hybrid DFT (HSE06) predicts that the La_Al-Cu_i associate in sapphire (alumina) (charge +3, spin 1, about C1 symmetry, nucleus: O with 1 Cu at 1.87 Å, 3 Al at 1.89 to 2.11 Å and 1 La at 2.53 Å, 1.87 Å from the atom with the most spin) has a smallest-magnitude principal value of the ¹⁷O hyperfine tensor of -1.07 MHz, a ¹⁷O A-tensor eigenvalue of intermediate magnitude of -1.17 MHz, a ¹⁷O HFC principal value A_ii (greatest in magnitude) of -53.7 MHz and an A_iso^core(¹⁷O) of 14.0 MHz.
hybrid DFT (HSE06) gives the F_O-Ti_Hf associate in monoclinic hafnium oxide in P2_1/c (charge -1, spin 1, on the O site with 3 Hf at a mean 2.08 Å, about C1 symmetry, nucleus: O with 2 Hf at 1.98 to 2.06 Å and 1 Ti at 2.13 Å, 2.13 Å from the atom with the most spin) a smallest-magnitude principal value of the ¹⁷O hyperfine tensor of 0.57 MHz, a ¹⁷O A-tensor eigenvalue of intermediate magnitude of 1.80 MHz, a ¹⁷O HFC principal value A_ii (greatest in magnitude) of 2.70 MHz and an A_iso^core(¹⁷O) of -0.26 MHz.